formula & case & method & remark & Arrhenius activation energy of molecular desorption (400 °C) [eV] & log10 of the rate constant of molecular desorption in s⁻¹ (250 °C) & log10 of the rate constant of molecular desorption in s⁻¹ (400 °C) & log10 of the rate constant of molecular desorption in s⁻¹ (550 °C) \\
\hline
clean (110) surface of molybdenum & MoCl5 adsorbed on a full inhibitor layer of butyl(dimethylamino)dimethylsilane (bound by SiMe2(nBu)(NMe2) → SiC8H20N* + ½ H2; 2.0 per nm²), supercell area of 1.54 nm² & transition-state theory on rev-vdW-DF2//r2SCAN+rVV10 & not checked against measurements; the adsorbed precursor is ionized, so this holds only at about one per cell; with estimated vibrations & 1.91 & -1.6 & 2.5 & 5.1 \\